Simulation summary

interstitial fluorine just below the silicon-terminated (021) surface of ZrSi2, axes c < a < b, the most weakly bound atom of an adsorbed layer of 4.9 F atoms/nm² (3 per cell), with the others left on the surface, most stable site up to 2.58 Å deep by BEEF-vdW on rescaled rev-vdW-DF2 geometries (remark: the same calculation in rev-vdW-DF2 missed its lab check on pure metals; metastable, as a structure with another adatom moved lies lower) → E − E(F on surface) 2.91 eV
atomic fluorine incorporated interstitially just below the (111)-oriented Mo surface, weakest-bound of 3 F_ads per cell (5.8 nm⁻²) taken to its lowest-energy site with depth between 2.15 and 4.3 Å, the rest remaining F_ads by BEEF-vdW on rescaled rev-vdW-DF2 geometries (remark: the same calculation in rev-vdW-DF2 missed its lab check on pure metals; reference state: metastable, as a structure with another adatom moved lies lower) → E − E(F on surface) 5.50 eV